DFT results

rev-vdW-DF2 gives AlCl adsorbed on Rh(100) (lateral cell area: 1.16 nm²) (remark: not checked against measurements; the surface itself rearranges) an average adsorption energy per adsorbate at a coverage of 12.9 nm⁻² (negative if bound) of -3.06 eV.
r2SCAN+rVV10//rev-vdW-DF2 gives an adlayer of cod molecules on the (100) surface of iridium (1.86 nm² cell, cod: 1,5-cyclooctadiene) (remark: not checked against measurements; at best metastable in rev-vdW-DF2; a forced packing, past saturation) an average adsorption energy per adsorbate at a coverage of 4.8 nm⁻² (negative if bound) of 0.28 eV.